{"formula": "Ba3V2O7", "sg": "I4/mmm", "xc": "r2SCAN+U shifted to the HSE06 gap", "calculated absorption onset relative to the band gap [eV]": 1.55, "direct absorption edge (α = 10 μm⁻¹) [eV]": 3.84, "absorption coefficient at 589 nm from direct transitions [per μm]": 0.00, "ideal PCE at 0.5 μm absorber thickness (direct transitions only) [%]": 3.0}
{"formula": "LaCoRuGa2", "sg": "I-4m2", "xc": "r2SCAN", "bare conduction-electron plasma energy Ep [eV]": 2.17, "minimum unscreened plasma energy over polarizations [eV]": 2.02, "lowest-energy plasmon [eV]": 13.76, "−ε′/ε″ (633 nm)": 0.15, "solar absorptance of an opaque sample [%]": 44, "visible light transmittance of a 10 nm film [%]": 29}
{"formula": "Sr2Ir2InSi", "sg": "P4mm", "xc": "r2SCAN", "n(Ir 5d) per atom summed over filled states": 8.2, "Ir 5d-band center vs. EF (occupied states) [eV]": -2.94, "n(In 5s) per atom summed over filled states": 1.4, "In 5s-band center vs. EF (occupied states) [eV]": -6.05, "n(In 5p) per atom summed over filled states": 2.7, "In 5p-band center vs. EF (occupied states) [eV]": -2.49}
{"formula": "CaRhF6", "sg": "P312", "xc": "r2SCAN", "main component Vzz of the EFG tensor at F [×10²¹ V/m²]": 16.8, "asymmetry parameter η of the F EFG tensor": 0.20}
{"formula": "tetragonal Ag2 Bi1 In2", "sg": "P4/mbm", "xc": "r2SCAN", "average Ag Bader charge [e]": -0.29, "average In Bader charge [e]": 0.32, "average Bi Bader charge [e]": -0.07}
{"formula": "rhombohedral Ca2 Rh1 Si1", "sg": "R3m", "xc": "r2SCAN+rVV10", "3d-projected local density of states at the Fermi level per eV per calcium atom": 0.38, "4d-projected local density of states at the Fermi level per eV per rhodium atom": 0.56, "3p-projected local density of states at the Fermi level per eV per silicon atom": 0.83}
{"formula": "monoclinic Cs2 F12 Np1 V3", "sg": "C2/m", "xc": "r2SCAN+U", "average Bader volume of Cs [Å3]": 37.1, "average Bader volume of Np [Å3]": 18.9, "average Bader volume of V [Å3]": 9.4, "average Bader volume of F [Å3]": 15.0}
{"formula": "rhombohedral Ho3 K4 Se8 Sm1", "sg": "R-3m", "xc": "r2SCAN+rVV10", "formation enthalpy [eV atom⁻¹]": -2.05}